{"compound": "monoclinic HfO2 (space group P21/c) with 25% Zr on the cation sublattice, the dopants stacked plane by plane in adjacent cation planes perpendicular to the c axis of the polar phase", "system": "stress-free, Hf24Zr8O64 cell", "method": "DFT (LDA)", "remark": "not checked against measurements", "ε∞ (mean)": 5.06}
{"compound": "α-cristobalite SiO2(101) with 4.9 Si-H per nm²", "system": "etch step (*O)3SiH + HF(g) → (*O)2SiHF + *OH (HF breaking the Si-O back bond), 1.63 nm² cell", "method": "r2SCAN+rVV10", "remark": "charges from the smooth valence density", "total Bader charge of the gas-derived atoms at the transition state [e]": -0.11, "Σq_Bader (gas-derived atoms, products adsorbed) [e]": -0.17}
{"compound": "ZrH2 → ZrH + H (gas phase)", "method": "r2SCAN-D4//ωB97X-D3(BJ)", "remark": "not checked against measurements; a ground state's spin is unsure", "ΔE_diss(0 K) [eV]": 2.87}
{"compound": "V_O near the interface of m-HfO2 (001) over amorphous SiO2", "system": "2.2 Å into the amorphous SiO2 from interface 1, total charge 0, reaction: among the atoms of Si-Si + a free H atom, a step that breaks Si-Si and Si-O and forms Si-H", "method": "hybrid DFT (HSE06)", "remark": "one path at one site in one model; not checked against measurements", "reaction energy, ΔE [eV]": -1.19}
{"compound": "α-MoO3(010)-supported Ru_2 cluster (bare support)", "system": "lowest form found, unreacted with the surface", "method": "DFT-PBEsol", "remark": "the same calculation in r2SCAN+rVV10 missed its lab check", "Eb = [n E_adatom/slab − E_cluster/slab − (n − 1) E_slab]/n [eV]": 0.75, "adatom detachment energy (one atom, final state an isolated adatom) [eV]": 1.50, "E_f/atom, referenced to the bulk metal [eV]": 2.25, "mean adsorption energy per atom relative to free atoms (positive = exothermic) [eV]": 5.52}
{"compound": "the gas-phase dissociative electron attachment e⁻ + GeMe3(StBu) → GeMe2(StBu)⁻ + CH3", "method": "r2SCAN-D4//ωB97X-D3(BJ)", "remark": "not checked against measurements", "thermochemical reaction threshold ΔE(0 K) [eV]": 1.29}
{"compound": "low-density amorphous InGaZnO4 (5.53 g/cm³)", "system": "O atom (neighbours Ga at 1.84 Å (which has 4 O), Zn at 1.96 Å (4 O), In at 2.04 Å (4 O); 2.08 Å from the defect) at an O vacancy (charge +1; the missing O was bonded to 2 In and 1 Ga; nearest metals In at 2.0 Å, In at 2.2 Å, Ga at 2.8 Å, Zn at 3.8 Å and Zn at 4.0 Å)", "method": "LAK on r2SCAN geometries", "remark": "not checked against measurements; a learned potential made the glass; this form is never the stable one in HSE06", "¹⁷O isotropic hyperfine coupling constant [MHz]": -47.3, "principal value of A(¹⁷O) with the smallest magnitude [MHz]": -38.1, "intermediate-magnitude principal value of the ¹⁷O hyperfine tensor [MHz]": -38.3, "¹⁷O hyperfine tensor eigenvalue of greatest magnitude [MHz]": -65.4}
{"compound": "elementary step NH3* → NH2* + H* on Mo(110) precovered with 1.7 cyclopentadienyl groups per nm²", "system": "1.75 nm² cell", "method": "harmonic transition-state theory on rev-vdW-DF2", "remark": "this method missed its lab check on clean surfaces' barriers", "log10(k1/s⁻¹), forward step, T = 200 °C": 5.8, "log10(k1/s⁻¹), forward step, T = 300 °C": 6.9, "log10(k1/s⁻¹), forward step, T = 400 °C": 7.7, "log10 of the reverse rate constant in s⁻¹ at 300 °C, per site at unit coverages": -1.3}